{"formula": "calcium aluminum phosphide CaAl2P2", "sg": "P63/mmc", "case": "(10-11) slab", "xc": "r2SCAN meta-GGA", "E_surf [J/m^2]": 1.0}
{"formula": "intermetallic Ca2Cu7Al3", "sg": "P2/m", "xc": "r2SCAN meta-GGA", "total magnetic moment per atom [Bohr magnetons per atom]": 0.0}
{"formula": "BHf5N4", "sg": "I4/m", "case": "(001) slab", "xc": "r2SCAN meta-GGA", "work function [eV]": 2.6}
{"formula": "gadolinium osmium boride Gd2Os3B5", "sg": "C2", "xc": "r2SCAN meta-GGA", "remark": "the magnetic order is undecided", "total magnetic moment per atom [Bohr magnetons per atom]": 0.0}
{"formula": "tantalum aluminum germanide TaAlGe", "sg": "P3212", "xc": "r2SCAN meta-GGA", "average surface energy γ_avg of the Wulff particle [J/m^2]": 1.84, "surface area fraction of the dominant form on the equilibrium crystal shape [%]": 39.4, "equilibrium morphology flatness": 1, "elongation of the Wulff shape": 1.18, "equilibrium morphology sphericity": 0.96, "formation energy at a particle size of 5 nm [eV atom⁻¹]": -0.034}
{"formula": "copper iodide CuI3", "sg": "P-1", "xc": "r2SCAN+rVV10", "E_form [eV atom⁻¹]": -0.1}
{"formula": "cubic SrTiO3", "sg": "Pm-3m", "xc": "r2SCAN meta-GGA", "hole polaron level above the VBM [eV]": 0.88, "STH binding energy [eV]": 0.154}
{"formula": "intermetallic NiRh3", "sg": "Pm-3m", "case": "(111) slab, nonmagnetic calculation", "xc": "r2SCAN meta-GGA", "E_surf [J/m^2]": 2.1}
{"formula": "barium hafnium sulfide Ba5Hf4S13", "sg": "I4/mmm", "xc": "r2SCAN+rVV10", "bulk modulus K [GPa]": 75}
{"formula": "strontium gallium silicide Sr3Ga2Si2", "sg": "Immm", "xc": "r2SCAN meta-GGA", "bulk modulus K [GPa]": 47}
{"formula": "As3Ba6O2", "sg": "I4/mmm", "xc": "r2SCAN+rVV10", "average volume per atom [Å3/atom]": 32}
{"formula": "hexagonal Dy2O3", "case": "(0001) slab", "xc": "r2SCAN meta-GGA", "E_surf [J/m^2]": 1.0}
{"formula": "mercury gallium selenide HgGa2Se3", "sg": "P21/m", "xc": "r2SCAN meta-GGA", "high-frequency dielectric constant ε∞ (r2SCAN)": 5.57}
{"formula": "Ag16Ge7O24Sn", "sg": "P1", "case": "(1-11) slab", "xc": "r2SCAN meta-GGA", "E_surf [J/m^2]": 0.7}
{"formula": "lanthanum iron gallium oxide La2FeGaO6", "sg": "P21/c", "case": "(201) slab", "xc": "r2SCAN+U", "remark": "perhaps lowered by a distortion", "E_surf [J/m^2]": 1.3}
{"formula": "KZr5Te10", "sg": "P-1", "xc": "r2SCAN+rVV10", "crystallographic density Dx [g cm⁻³]": 4.98, "formation energy with respect to competing phases [meV atom⁻¹]": 21, "E_coh per atom [eV atom⁻¹]": 4.57, "total density of states (TDOS) at EF [per eV per atom]": 0.38}